{"formula": "Lu2ZnS4", "sg": "Fd-3m", "xc": "PBE+D3(BJ)", "directionally averaged hole effective mass (harmonic mean) [m_0]": 0.432}
{"formula": "GaAl3N4", "sg": "Pm", "xc": "GGA-PBE", "directionally averaged hole effective mass (harmonic mean) [m_0]": 0.658}
{"formula": "InGaAl2Sb4", "sg": "P-4m2", "xc": "PW91", "directionally averaged hole effective mass (harmonic mean) [m_0]": 0.059}
{"formula": "Ca2PBr", "sg": "P-6m2", "xc": "GGA-PBEsol", "remark": "doubtful", "directionally averaged hole effective mass (harmonic mean) [m_0]": 0.877}